Simulation summary

Task: estimate the rev-vdW-DF2 result for Sc(N(CH3)2)3 adsorbed on Al/Sc-terminated Al3Sc(111) precovered with 6.9 CH3 per nm² (2.03 nm² cell).
Answer: d(Sc–N) in the adsorbate 2.03 Å and d(C–N) in the adsorbate 1.45 Å